DFT results

RPBE run on Al (Fm-3m), under a constant hydrostatic pressure of 8 GPa, in tension along [111], other stresses relaxed, stress and strain counted from the hydrostatic state (remark: past the first instability in r2SCAN) finished: true tensile stress σ at ε = 35% = 18.0 GPa, true tensile stress σ at ε = 37.5% = 18.0 GPa, true tensile stress σ at ε = 40% = 18.0 GPa, true tensile stress σ at ε = 42.5% = 17.9 GPa, true tensile stress σ at ε = 45% = 17.7 GPa, true tensile stress σ at ε = 47.5% = 17.5 GPa
r²SCAN run on RuAl (Pm-3m), under a constant hydrostatic pressure of 4 GPa, in tension along [100], other stresses relaxed, stress and strain counted from the hydrostatic state finished: true tensile stress σ at ε = 15% = 27.0 GPa, true tensile stress σ at ε = 16.4% = 27.9 GPa, true tensile stress σ at ε = 17.5% = 27.2 GPa, true tensile stress σ at ε = 18.1% = 26.6 GPa, true tensile stress σ at ε = 18.8% = 25.6 GPa, true tensile stress σ at ε = 20% = 24.0 GPa
rev-vdW-DF2 run on C (P63/mmc), graphitic structure, in tension along [10-10], other stresses relaxed finished: true tensile stress σ at ε = 1% = 9.99 GPa, true tensile stress σ at ε = 2.5% = 24.1 GPa, true tensile stress σ at ε = 5% = 45.5 GPa, true tensile stress σ at ε = 7.5% = 63.3 GPa, true tensile stress σ at ε = 10% = 78.4 GPa, true tensile stress σ at ε = 12.5% = 89.5 GPa
r²SCAN run on GaAs (F-43m), ordered alloy formed by replacing 1 out of every 8 As atoms with Si, neutral Ga8As7Si cell of symmetry F-43m, in tension along [111], other stresses relaxed finished: true tensile stress σ at ε = 15% = 13.5 GPa, true tensile stress σ at ε = 16.6% = 13.6 GPa, true tensile stress σ at ε = 17.5% = 13.6 GPa, true tensile stress σ at ε = 18.8% = 13.2 GPa, true tensile stress σ at ε = 20% = 12.6 GPa